Relaxed structures from a DFT study of N on O's site next to Sc on Zr's site in ZrO2 (P21/c); at a 3-fold site of O

They can include metastable forms, forms that only their symmetry keeps from distorting, and reference structures, such as a clean host or a free molecule. Many lattices were held, and may come from another functional. Learned potentials proposed many of the starting structures, and made any amorphous part.

A supercell with the defect (1 N, 95 O, 1 Sc and 47 Zr atoms, charge +4), relaxed in r2SCAN:
144
Lattice="-4.2917 -10.4497 -5.2508 4.2917 -10.4497 5.2508 -11.1685 5.2249 5.2802" pbc="T T T"
Zr -3.401 -10.253 -3.721
O -4.959 -9.118 -2.739
O -4.499 -11.798 -2.471
O -4.482 -6.586 -2.513
O -2.61 -9.521 -1.85
O -2.565 -14.685 -1.799
O -7.798 -9.561 -1.809
O -2.624 -4.366 -1.802
Zr -6.096 -10.664 -1.566
Zr -6.047 -5.442 -1.518
Zr -3.798 -13.242 -1.067
Zr -8.991 -8.032 -1.084
Zr -3.795 -8.034 -1.137
O -7.273 -12.212 -0.862
O -2.065 -17.39 -0.817
O -2.089 -6.965 -0.78
O -12.432 -6.941 -0.767
O -7.267 -6.923 -0.792
O -2.212 -11.947 -0.518
O -5.446 -9.119 -0.154
O -0.264 -19.632 -0.114
O -5.351 -14.385 -0.112
O -0.232 -14.39 -0.135
O -10.523 -9.202 -0.089
O -0.234 -9.176 -0.109
O -10.572 -4.03 -0.077
O -0.243 -3.954 -0.103
O -5.433 -3.92 -0.121
O -10.082 -6.526 0.137
O -4.911 -6.481 0.121
O -4.976 -11.693 0.182
O -3.03 -8.831 0.817
O -8.185 -8.731 0.829
O -13.365 -3.565 0.799
O -8.183 -3.484 0.784
O -3.083 -3.49 0.804
O -3.061 -13.835 0.904
Zr -1.194 -12.998 1.015
Zr -6.595 -12.948 0.979
Zr -1.319 -18.066 1.105
Zr -11.647 -7.64 1.129
Zr -1.302 -7.607 1.11
Zr -6.523 -7.542 1.108
Zr -1.342 -2.407 1.104
Zr -11.684 -2.427 1.171
Zr -6.435 -2.395 1.171
Zr -4.441 -10.098 1.341
Zr 0.942 -15.5 1.536
Zr -4.234 -15.435 1.549
Zr -9.357 -10.245 1.524
Zr 0.916 -10.219 1.492
Zr -4.235 -5.012 1.532
Zr 0.908 -4.984 1.537
Zr -4.236 0.258 1.545
Zr -9.436 -5.027 1.564
O -2.515 -16.506 1.808
O -7.703 -6.08 1.836
O -2.525 -6.117 1.812
O -7.666 -0.894 1.786
O -2.518 -0.858 1.797
O -7.427 -11.318 1.885
O -12.89 -6.212 1.947
O -0.636 -14.385 2.513
O -5.822 -14.181 2.539
O -10.914 -9.117 2.517
O -0.661 -9.082 2.514
O -5.725 -9.032 2.538
O -10.988 -3.893 2.548
O -5.837 -3.851 2.525
O -0.665 -3.883 2.526
O -5.829 1.381 2.531
O -0.376 -11.82 2.611
O -10.46 -11.797 2.741
O -10.499 -6.559 2.75
O -0.178 -6.546 2.747
O -5.351 -1.326 2.745
O -5.354 -16.96 2.751
O -5.371 -6.508 2.759
O -10.494 -1.343 2.788
O -4.913 -11.52 3.057
O -3.328 -9.906 3.285
O -8.648 -14.781 3.409
O -8.656 -4.328 3.444
O -8.632 0.899 3.398
O -3.485 -14.763 3.464
O -8.628 -9.594 3.457
O 1.579 -9.635 3.471
O -3.504 -4.365 3.45
Zr -6.979 -15.938 3.731
Zr -12.041 -10.679 3.719
Zr -1.758 -5.438 3.713
Zr -6.924 -0.196 3.739
Zr -6.991 -10.675 3.839
Sc -1.373 -10.536 3.83
Zr -12.079 -5.427 3.767
Zr -6.953 -5.421 3.75
Zr -12.054 -0.222 3.78
N -4 -10.865 4.047
Zr 0.474 -13.308 4.142
Zr -9.796 -8.031 4.14
Zr -4.734 -2.841 4.132
Zr -4.769 -13.433 4.247
Zr -9.86 -13.305 4.173
Zr 0.513 -7.999 4.165
Zr -4.74 -7.941 4.222
Zr -9.828 -2.809 4.182
Zr -9.852 2.374 4.167
O -3.065 -11.879 4.264
O 2.173 -12.203 4.426
O -8.077 -6.981 4.45
O -2.927 -7.045 4.369
O -8.142 -12.189 4.485
O -8.087 -1.719 4.466
O -6.265 -9.193 5.167
O -1.024 -9.126 5.199
O -6.286 -3.977 5.162
O -10.888 -6.512 5.337
O -5.851 -11.814 5.435
O -10.913 -11.708 5.38
O -0.631 -11.735 5.367
O -5.766 -6.529 5.377
O -0.638 -6.452 5.371
O -10.922 -1.261 5.414
O -5.732 -1.281 5.386
O -10.956 3.943 5.398
O -3.902 -8.735 6
O -3.979 -3.515 6.034
O -9.051 1.687 6.04
O -9.09 -8.729 6.078
O 1.253 -8.673 6.09
O -9.077 -3.476 6.101
Zr -7.38 -7.645 6.405
Zr -2.187 -7.614 6.35
Zr -7.343 -2.382 6.376
Zr -5.103 -10.255 6.767
Zr -5.167 -5.027 6.816
O -8.547 -11.369 7.131
O -8.557 -6.11 7.086
O -3.403 -6.106 7.052
O -8.536 -0.876 7.118
O -6.693 -9.124 7.786
O -6.719 -3.885 7.796
O -6.228 -6.573 8.011
Zr -7.811 -5.449 9.022

A supercell with the defect (1 N, 47 O, 1 Sc and 23 Zr atoms, charge +4), relaxed in r2SCAN:
72
Lattice="-6.0151 5.2249 5.2704 -6.0151 -5.2249 5.2704 3.43 0 10.5114" pbc="T T T"
O -3.343 0.557 3.286
Sc -1.405 -0.113 3.847
N -4.019 -0.404 4.044
Zr -4.748 -2.978 4.237
Zr -4.671 2.535 4.166
O -3.089 -1.425 4.251
O -1.042 1.307 5.197
O -5.715 3.903 5.328
O -5.857 -1.351 5.421
O -0.65 -1.311 5.39
O -3.859 -3.494 6.025
O -3.903 1.726 5.977
Zr -7.217 2.667 6.325
Zr -2.179 2.819 6.349
Zr -2.114 -2.447 6.452
Zr -5.049 0.167 6.735
Zr 0.002 0.221 6.818
O -3.348 -0.909 7.032
O -6.679 -3.886 7.801
O -6.653 1.282 7.784
O -1.551 1.351 7.772
O -6.361 3.864 7.893
O -6.208 -1.34 8.004
O -1.06 -1.337 8.064
O -4.342 -4.326 8.65
O -4.328 0.912 8.618
O 0.816 0.986 8.639
O -9.494 0.889 8.749
Zr -7.741 -0.204 9.001
Zr -2.668 -0.201 8.958
Zr 2.449 -0.2 9.015
Zr -5.558 -2.805 9.382
Zr -5.533 2.368 9.409
O -8.884 -1.828 9.621
O -3.84 -1.722 9.675
O -3.892 3.581 9.746
O -7.12 1.3 10.415
O -2.034 1.333 10.355
O -6.602 -1.24 10.654
O -1.541 -1.247 10.704
O -4.747 -3.595 11.253
O 0.38 1.622 11.318
O -4.74 1.669 11.273
Zr -3.152 -2.492 11.512
Zr -3.111 2.92 11.62
Zr -1.022 0.356 11.855
Zr -11.096 0.207 12.075
Zr -5.923 0.218 12.054
O -9.4 -0.906 12.344
O -4.049 -0.878 12.429
O -4.367 4.247 12.485
O -2.294 1.452 13.043
O -2.388 -3.72 13.068
O -7.481 1.341 13.055
O -7.038 -1.319 13.268
O -1.955 4.008 13.263
O -1.511 -1.051 13.569
O -5.152 0.986 13.993
Zr -8.636 -0.213 14.25
Zr -3.571 -0.219 14.338
Zr -6.43 -2.785 14.656
Zr -6.386 2.45 14.755
O -4.742 -1.692 15.03
O -4.801 3.746 15.3
O -2.832 -4.014 15.713
O -7.929 1.291 15.668
O -2.821 1.282 15.663
O -7.531 -1.249 15.911
O -5.637 1.832 16.695
Zr -3.95 -2.387 16.937
Zr -6.828 0.24 17.337
O -5.132 -0.863 17.602

A supercell with the defect (1 N, 47 O, 1 Sc and 23 Zr atoms, charge +4), relaxed in HSE06:
72
Lattice="-6.0151 5.2249 5.2704 -6.0151 -5.2249 5.2704 3.43 0 10.5114" pbc="T T T"
O -3.355 0.546 3.28
Sc -1.415 -0.114 3.847
N -4.032 -0.406 4.024
Zr -4.738 -2.983 4.238
O -3.109 -1.414 4.247
Zr -4.677 2.544 4.176
O -1.033 1.313 5.191
O -5.723 3.896 5.336
O -5.868 -1.352 5.426
O -0.665 -1.31 5.396
O -3.845 -3.509 6.009
O -3.895 1.715 5.962
Zr -7.213 2.657 6.322
Zr -2.182 2.822 6.346
Zr -2.11 -2.45 6.455
Zr -5.04 0.166 6.73
Zr 0.006 0.225 6.815
O -3.354 -0.926 7.045
O -6.666 -3.887 7.797
O -6.639 1.277 7.776
O -1.538 1.348 7.763
O -6.377 3.86 7.893
O -6.22 -1.343 8.01
O -1.068 -1.341 8.068
O -4.328 -4.309 8.633
O -4.316 0.923 8.599
O 0.823 0.996 8.626
O -9.482 0.905 8.729
Zr -7.741 -0.205 8.999
Zr -2.669 -0.202 8.95
Zr 2.44 -0.2 9.018
Zr -5.555 -2.805 9.382
Zr -5.526 2.361 9.409
O -8.904 -1.798 9.651
O -3.85 -1.704 9.69
O -3.904 3.593 9.76
O -2.024 1.336 10.343
O -7.104 1.3 10.411
O -6.611 -1.24 10.66
O -1.542 -1.244 10.713
O -4.739 -3.603 11.238
O 0.384 1.611 11.303
O -4.731 1.657 11.259
Zr -3.153 -2.495 11.499
Zr -3.118 2.93 11.619
Zr -1.029 0.371 11.85
Zr -11.091 0.209 12.08
Zr -5.917 0.219 12.053
O -9.411 -0.924 12.368
O -4.042 -0.892 12.447
O -4.37 4.248 12.492
O -7.469 1.338 13.046
O -2.282 1.475 13.031
O -2.369 -3.702 13.06
O -7.047 -1.321 13.273
O -1.968 4.024 13.272
O -1.499 -1.022 13.594
O -5.148 0.987 13.975
Zr -8.639 -0.219 14.249
Zr -3.584 -0.221 14.342
Zr -6.427 -2.787 14.654
Zr -6.381 2.444 14.756
O -4.754 -1.679 15.049
O -4.792 3.731 15.293
O -2.817 -4.019 15.707
O -7.923 1.293 15.662
O -2.815 1.283 15.658
O -7.545 -1.248 15.916
O -5.621 1.806 16.668
Zr -3.954 -2.385 16.937
Zr -6.826 0.242 17.344
O -5.145 -0.884 17.625

A supercell with the defect (1 N, 47 O, 1 Sc and 23 Zr atoms, charge +4), relaxed in PBEsol:
72
Lattice="-6.0151 5.2249 5.2704 -6.0151 -5.2249 5.2704 3.43 0 10.5114" pbc="T T T"
O -3.349 0.561 3.289
Sc -1.403 -0.118 3.846
N -4.023 -0.399 4.051
Zr -4.748 -2.981 4.238
Zr -4.675 2.535 4.172
O -3.098 -1.416 4.257
O -1.041 1.308 5.197
O -5.717 3.906 5.33
O -5.861 -1.351 5.425
O -0.653 -1.31 5.391
O -3.853 -3.496 6.023
O -3.903 1.733 5.981
Zr -7.209 2.663 6.318
Zr -2.176 2.828 6.35
Zr -2.107 -2.443 6.454
Zr -5.046 0.171 6.733
Zr -0.001 0.23 6.818
O -3.347 -0.912 7.036
O -6.674 -3.887 7.802
O -6.649 1.279 7.781
O -1.551 1.352 7.772
O -6.359 3.859 7.892
O -6.212 -1.343 8.005
O -1.057 -1.34 8.061
O -4.327 0.906 8.619
O 0.813 0.982 8.643
O -4.338 -4.323 8.65
O -9.487 0.897 8.744
Zr -7.737 -0.21 9.001
Zr -2.662 -0.209 8.957
Zr 2.451 -0.206 9.012
Zr -5.56 -2.809 9.383
Zr -5.533 2.36 9.408
O -8.891 -1.818 9.633
O -3.841 -1.724 9.674
O -3.894 3.578 9.743
O -7.115 1.298 10.418
O -2.044 1.337 10.352
O -6.603 -1.239 10.654
O -1.537 -1.242 10.698
O -4.75 -3.585 11.254
O 0.374 1.619 11.318
O -4.74 1.675 11.276
Zr -3.148 -2.488 11.505
Zr -3.11 2.931 11.619
Zr -1.041 0.367 11.86
Zr -11.096 0.213 12.077
Zr -5.922 0.223 12.056
O -9.402 -0.905 12.351
O -4.043 -0.877 12.43
O -4.36 4.268 12.47
O -2.3 1.467 13.045
O -2.383 -3.714 13.064
O -7.477 1.342 13.056
O -7.042 -1.322 13.268
O -1.956 4.013 13.264
O -1.519 -1.042 13.58
O -5.157 0.97 13.991
Zr -8.636 -0.221 14.251
Zr -3.574 -0.232 14.342
Zr -6.437 -2.793 14.659
Zr -6.387 2.437 14.751
O -4.745 -1.701 15.036
O -4.784 3.712 15.266
O -2.83 -4.016 15.713
O -7.929 1.29 15.669
O -2.815 1.279 15.661
O -7.534 -1.245 15.91
O -5.632 1.828 16.687
Zr -3.952 -2.385 16.939
Zr -6.83 0.249 17.342
O -5.138 -0.869 17.61

A supercell with the defect (1 N, 47 O, 1 Sc and 23 Zr atoms, charge +4), relaxed in RPBE:
72
Lattice="-6.0151 5.2249 5.2704 -6.0151 -5.2249 5.2704 3.43 0 10.5114" pbc="T T T"
O -3.333 0.561 3.284
Sc -1.392 -0.117 3.843
N -4.001 -0.416 4.045
Zr -4.756 -2.979 4.235
O -3.067 -1.447 4.221
Zr -4.67 2.532 4.164
O -1.05 1.304 5.201
O -5.709 3.91 5.324
O -5.852 -1.348 5.42
O -0.637 -1.314 5.392
O -3.868 -3.476 6.042
O -3.912 1.741 5.992
Zr -7.221 2.676 6.329
Zr -2.176 2.821 6.349
Zr -2.112 -2.443 6.455
Zr -5.054 0.172 6.737
Zr -0.002 0.222 6.819
O -3.337 -0.893 7.014
O -6.685 -3.884 7.798
O -6.667 1.286 7.792
O -1.561 1.354 7.775
O -6.348 3.861 7.89
O -6.198 -1.338 8.003
O -1.05 -1.337 8.067
O -4.336 0.901 8.633
O 0.815 0.985 8.644
O -4.352 -4.342 8.665
O -9.508 0.868 8.774
Zr -7.74 -0.206 9.004
Zr -2.667 -0.208 8.961
Zr 2.451 -0.202 9.016
Zr -5.561 -2.808 9.382
Zr -5.535 2.366 9.41
O -8.868 -1.855 9.594
O -3.832 -1.74 9.658
O -3.886 3.571 9.733
O -7.134 1.299 10.421
O -2.045 1.331 10.357
O -6.592 -1.238 10.653
O -1.541 -1.246 10.701
O -4.75 -3.591 11.264
O 0.384 1.618 11.324
O -4.744 1.673 11.285
Zr -3.155 -2.485 11.52
Zr -3.107 2.92 11.623
Zr -1.019 0.353 11.854
Zr -11.093 0.213 12.071
Zr -5.929 0.223 12.057
O -9.387 -0.889 12.323
O -4.058 -0.868 12.414
O -4.368 4.243 12.483
O -2.3 1.449 13.047
O -2.405 -3.724 13.071
O -7.489 1.345 13.064
O -7.031 -1.32 13.268
O -1.948 4.004 13.26
O -1.521 -1.071 13.547
O -5.152 0.99 14.012
Zr -8.633 -0.216 14.253
Zr -3.569 -0.222 14.334
Zr -6.433 -2.791 14.656
Zr -6.387 2.453 14.764
O -4.735 -1.703 15.014
O -4.812 3.764 15.316
O -2.844 -4.011 15.716
O -7.934 1.287 15.673
O -2.832 1.283 15.666
O -7.522 -1.249 15.912
O -5.657 1.868 16.735
Zr -3.95 -2.382 16.937
Zr -6.832 0.246 17.339
O -5.124 -0.843 17.581
